Computed values

rVV10 predicts that HfSnS4 (space group C2/c, #15) has a mean electron effective mass of 0.68 m_e.

PBEsol gives Sc2SnN (space group P63/mmc, #194) a lattice constant a of 3.260 Å and a lattice constant c of 14.36 Å.

r²SCAN gives a neutral Pt vacancy defect (site 2 of 5) in Pt5Cu6 (space group P1, #1) (33-atom simulation cell) a mean outward shift of the defect site's first shell of neighbours of -0.048 Å and a largest shift of a host atom of 0.113 Å.

LDA predicts that PdNiSn4 (space group P4/mmm, #123) has a density of states within about 0.4 eV of the Fermi level of 0.422 states/eV per atom.

PBEsol predicts that a ZrCu3(0001) slab (space group P63/mmc, #194) (8.4 Å slab) has a computed band gap of 0.00 eV.

HSE06 predicts that Hf2CBi (space group P63/mmc, #194) has a computed band gap of 0.00 eV.

MGGAC gives Ba6Au3SbAs2 (space group Immm) (remark: doubtful) a mean electron effective mass of 0.20 m_e.

HSE06 predicts that a NbW2AlN4(11-20) slab (space group P3m1, #156) (4.5 Å slab) has a computed band gap of 0.26 eV.

PBEsol gives LaRuCoB2 (space group I-4m2) a density of states within about 0.2 eV of the Fermi level of 0.333 states/eV per atom, a shear modulus (Hill average) of 69.70 GPa, a Young's modulus (Hill average) of 178.0 GPa, an elastic constant C11 of 285.6 GPa, an elastic constant C12 of 103.9 GPa and an elastic constant C13 of 70.30 GPa.

r²SCAN predicts that a neutral Zr vacancy defect (3-fold site) in Zr4GaC3 (space group P63/mmc, #194) (supercell size: 48 atoms, reference: pure elements) has a formation energy of 5.55 eV.

PBEsol gives the (010) surface of InGaPAs (space group Pmm2) (10.2 Å film) a computed smallest direct gap of 0.791 eV.

SOGGA predicts that Pd substituting for Cr in Cr (space group Im-3m) (1 in 32) (remark: doubtful) has a density of states within about 0.4 eV of the Fermi level of 0.737 states/eV per atom, a spin polarisation near the Fermi level of 5.63 %, a net spin moment of the cell of 1.767 μB and a largest spin moment on one atom of 0.661 μB.